According to HSE06 on r²SCAN geometries, an H atom (neighbours In at 1.80 Å (which has 4 O), Zn at 1.97 Å (4 O); nearest O at 2.50 and 2.63 Å) at an O vacancy holding two H (charge 0; as two H on metals; the missing O was bonded to 1 In, 1 Ga and 2 Zn; nearest metals In at 2.1 Å, Zn at 2.1 Å, Zn at 2.1 Å, Ga at 2.5 Å and Zn at 3.4 Å) in amorphous phase of In-Ga-Zn-O with 1:1:2 cation stoichiometry (remark: such values missed their lab check, which had only other elements; a learned potential made the glass) has a quadrupole coupling C_Q of ²H of 0.059 MHz and a field-gradient asymmetry η of 0.06.
At the HSE06 on r²SCAN geometries level, an H atom (neighbours Ga at 1.63 Å (which has 4 O); nearest O at 2.48 and 2.64 Å) at an O vacancy holding one H (charge -1; as H on metal; the missing O was bonded to 1 In, 2 Ga and 1 Zn; nearest metals Ga at 1.6 Å, Ga at 1.8 Å, Zn at 2.5 Å, In at 2.8 Å and Ga at 3.3 Å) in amorphous phase of In-Ga-Zn-O with 2:3:1 cation stoichiometry (remark: such values missed their lab check, which had only other elements; a learned potential made the glass; metals trap two of the electrons, and in HSE06 such forms are almost never as stable as charge +1) shows a quadrupole coupling C_Q of ²H of 0.056 MHz and a field-gradient asymmetry η of 0.09.
According to r²SCAN, an H atom (of a hydroxyl; nearest O at 0.986 and 1.75 Å; its O has Ga at 1.86 Å (which has 4 O), Zn at 1.97 Å (4 O)) at interstitial H (charge +1; as a hydroxyl; nearest metals Ga at 2.4 Å, Zn at 2.4 Å, Ga at 2.7 Å, Ga at 2.7 Å and Zn at 2.9 Å) in amorphous Ga-Zn oxide (Ga:Zn = 1:1) (remark: such values missed their lab check, which had only other elements; a learned potential made the glass; includes a lasting rearrangement of the glass) has a quadrupole coupling C_Q of ²H of 0.227 MHz and a field-gradient asymmetry η of 0.11.
According to LAK on r²SCAN geometries, an H atom (neighbours Ga at 1.75 Å (which has 4 O), In at 2.16 Å (5 O), In at 2.36 Å (5 O); nearest O at 2.44 and 2.57 Å) at an O vacancy holding one H (charge +1; as H on metal; the missing O was bonded to 2 In and 1 Ga; nearest metals Ga at 1.8 Å, In at 2.2 Å, In at 2.3 Å, In at 3.6 Å and Ga at 3.7 Å) in amorphous In-Ga-Zn oxide (In:Ga:Zn = 3:2:1) (remark: such values missed their lab check, which had only other elements; a learned potential made the glass) has a quadrupole coupling C_Q of ²H of -0.037 MHz and a field-gradient asymmetry η of 0.81.
At the HSE06 on r²SCAN geometries level, an H atom (of a hydroxyl; nearest O at 0.975 and 2.15 Å; its O has Ga at 1.89 Å (which has 4 O), In at 2.23 Å (6 O)) at interstitial H (charge +1; as a hydroxyl; nearest metals Ga at 2.5 Å, In at 2.7 Å, In at 3.0 Å, Zn at 3.0 Å and Ga at 3.1 Å) in amorphous phase of In-Ga-Zn-O with 1:2:1 cation stoichiometry (remark: such values missed their lab check, which had only other elements; a learned potential made the glass) shows a quadrupole coupling C_Q of ²H of 0.268 MHz and a field-gradient asymmetry η of 0.08.
At the HSE06 on r²SCAN geometries level, an H atom (neighbours In at 1.85 Å (which has 5 O), In at 1.97 Å (6 O); nearest O at 2.45 and 2.48 Å) at interstitial H (charge -1; as H on metal; nearest metals In at 1.8 Å, In at 2.0 Å, Ga at 2.7 Å, Ga at 2.9 Å and Ga at 3.0 Å) in amorphous indium gallium oxide with an atomic In:Ga ratio of 1:2 (remark: such values missed their lab check, which had only other elements; a learned potential made the glass; usually not the lowest form at this charge) shows a quadrupole coupling C_Q of ²H of 0.045 MHz and a field-gradient asymmetry η of 0.57.
According to LAK on r²SCAN geometries, an H atom (neighbours Ga at 1.58 Å (which has 4 O); nearest O at 2.56 and 2.73 Å) at an O vacancy holding two H (charge +2; as one H on metal and a hydroxyl; the missing O was bonded to 3 Ga; nearest metals Ga at 1.9 Å, Ga at 2.2 Å, Ga at 2.3 Å, In at 3.5 Å and Ga at 3.7 Å) in amorphous In-Ga oxide (In:Ga = 1:5) (remark: such values missed their lab check, which had only other elements; a learned potential made the glass) has a quadrupole coupling C_Q of ²H of 0.086 MHz and a field-gradient asymmetry η of 0.07.
At the LAK on r²SCAN geometries level, an H atom (neighbours Zn at 1.72 Å (which has 4 O), Ga at 1.78 Å (4 O); nearest O at 2.57 and 2.66 Å) at an O vacancy holding two H (charge +2; as one H on metal and a hydroxyl; the missing O was bonded to 1 In, 1 Ga and 1 Zn; nearest metals Ga at 2.1 Å, Zn at 2.2 Å, In at 2.7 Å, Ga at 2.8 Å and Zn at 3.1 Å) in amorphous phase of In-Ga-Zn-O with 1:4:1 cation stoichiometry (remark: such values missed their lab check, which had only other elements; a learned potential made the glass) shows a quadrupole coupling C_Q of ²H of 0.055 MHz and a field-gradient asymmetry η of 0.31.
At the LAK on r²SCAN geometries level, an H atom (of a hydroxyl; nearest O at 1.032 and 1.47 Å; its O has Zn at 1.97 Å (which has 4 O), Zn at 2.01 Å (4 O), Zn at 2.02 Å (4 O)) at interstitial H (charge +1; as a hydroxyl; nearest metals Zn at 2.3 Å, Zn at 2.3 Å, Zn at 2.6 Å, Zn at 2.6 Å and Zn at 2.7 Å) in amorphous indium zinc oxide with an atomic In:Zn ratio of 1:5 (remark: such values missed their lab check, which had only other elements; a learned potential made the glass) shows a quadrupole coupling C_Q of ²H of 0.123 MHz and a field-gradient asymmetry η of 0.12.
At the r²SCAN level, an H atom (neighbours Ga at 1.66 Å (which has 3 O), In at 2.03 Å (5 O); nearest O at 2.50 and 2.59 Å) at an O vacancy holding one H (charge +1; as H on metal; the missing O was bonded to 2 In and 1 Ga; nearest metals Ga at 1.9 Å, In at 2.1 Å, In at 2.4 Å, Ga at 3.0 Å and In at 3.1 Å) in amorphous In-Ga oxide (In:Ga = 2:1) (remark: such values missed their lab check, which had only other elements; a learned potential made the glass) shows a quadrupole coupling C_Q of ²H of 0.055 MHz and a field-gradient asymmetry η of 0.46.
According to HSE06 on r²SCAN geometries, an H atom (neighbours In at 1.89 Å (which has 5 O), In at 1.98 Å (5 O), In at 2.00 Å (5 O); nearest O at 2.39 and 2.39 Å) at an O vacancy with one H 4.1 Å away (charge +1; as H on metal; the missing O was bonded to 4 In; the metals nearest to the vacant site are In at 2.2 Å, In at 2.3 Å, In at 2.5 Å, In at 2.7 Å and Zn at 2.9 Å) in amorphous indium zinc oxide with an atomic In:Zn ratio of 5:1 (remark: such values missed their lab check, which had only other elements; a learned potential made the glass) has a quadrupole coupling C_Q of ²H of -0.044 MHz and a field-gradient asymmetry η of 0.43.
At the r²SCAN level, an H atom (of a hydroxyl; nearest O at 0.994 and 1.69 Å; its O has Ga at 1.88 Å (which has 4 O), In at 2.12 Å (6 O)) at interstitial H (charge +1; as a hydroxyl; nearest metals Ga at 2.5 Å, In at 2.7 Å, In at 2.7 Å, Ga at 2.8 Å and In at 3.1 Å) in amorphous In-Ga oxide (In:Ga = 1:1) (remark: such values missed their lab check, which had only other elements; a learned potential made the glass) shows a quadrupole coupling C_Q of ²H of 0.202 MHz and a field-gradient asymmetry η of 0.06.
At the r²SCAN level, an H atom (of a hydroxyl; nearest O at 0.984 and 1.82 Å; its O has Zn at 1.96 Å (which has 4 O), Zn at 2.06 Å (4 O), In at 2.22 Å (6 O)) at interstitial H (charge +1; as a hydroxyl; nearest metals Zn at 2.4 Å, Zn at 2.4 Å, In at 2.7 Å, In at 2.9 Å and Ga at 3.0 Å) in amorphous phase of In-Ga-Zn-O with 3:1:1 cation stoichiometry (remark: such values missed their lab check, which had only other elements; a learned potential made the glass) shows a quadrupole coupling C_Q of ²H of 0.235 MHz and a field-gradient asymmetry η of 0.06.
At the LAK on r²SCAN geometries level, an H atom (neighbours Ga at 1.52 Å (which has 3 O); nearest O at 2.44 and 2.44 Å) at an O vacancy holding two H (charge 0; as two H on metals; the missing O was bonded to 3 Ga; nearest metals Ga at 1.9 Å, Ga at 2.2 Å, Ga at 2.6 Å, Ga at 2.7 Å and Ga at 2.9 Å) in Ga2O3 (amorphous) (remark: such values missed their lab check, which had only other elements; a learned potential made the glass) shows a quadrupole coupling C_Q of ²H of 0.097 MHz and a field-gradient asymmetry η of 0.09.
According to HSE06 on r²SCAN geometries, an H atom (neighbours Ga at 1.58 Å (which has 3 O), Zn at 1.89 Å (3 O); nearest O at 2.60 and 2.63 Å) at an O vacancy holding one H (charge -1; as H on metal; the missing O was bonded to 2 Ga and 1 Zn; nearest metals Zn at 1.8 Å, Ga at 1.9 Å, Ga at 2.1 Å, Zn at 2.7 Å and Ga at 3.4 Å) in amorphous gallium zinc oxide with an atomic Ga:Zn ratio of 1:2 (remark: such values missed their lab check, which had only other elements; a learned potential made the glass; metals trap two of the electrons, and in HSE06 such forms are almost never as stable as charge +1) has a quadrupole coupling C_Q of ²H of 0.077 MHz and a field-gradient asymmetry η of 0.20.
At the LAK on r²SCAN geometries level, an H atom (of a hydroxyl; nearest O at 0.975 and 2.15 Å; its O has Ga at 1.87 Å (which has 4 O), In at 2.20 Å (5 O)) at interstitial H (charge +1; as a hydroxyl; nearest metals Ga at 2.4 Å, In at 2.6 Å, Ga at 2.7 Å, Zn at 2.9 Å and Ga at 3.2 Å) in amorphous phase of In-Ga-Zn-O with 1:3:2 cation stoichiometry (remark: such values missed their lab check, which had only other elements; a learned potential made the glass) shows a quadrupole coupling C_Q of ²H of 0.264 MHz and a field-gradient asymmetry η of 0.07.